- W4Mo5 (I4/mmm, tetragonal), (110) facet, film thickness 20.0 Å: HSE06 theoretical E_g 0.00 eV
- Ga4NPAs2 (I-42m, tetragonal), (100) facet, film thickness 13.3 Å: HSE06 theoretical E_g 0.56 eV
- TiNbNi2Zn2 (P-3m1, trigonal): HSE12 theoretical E_g 0.00 eV
- Ga4BP4Sb (R3m, rhombohedral), (11-20) facet, film thickness 7.6 Å: GAM theoretical E_g 0.56 eV
- KAg3ZrSe3S (R3m): evGW0@PBEsol theoretical E_g 2.08 eV
- Tl2TiCl2Br4 (C2/m, monoclinic), (001) facet, film thickness 11.7 Å: vdW-DF2 theoretical E_g 1.58 eV
- HfZr4PtS12 (C2/m): HSE12 theoretical E_g 1.99 eV
- Ca2PF (Pmmn, orthorhombic), (010) facet, film thickness 8.5 Å: HSE12s theoretical E_g 0.66 eV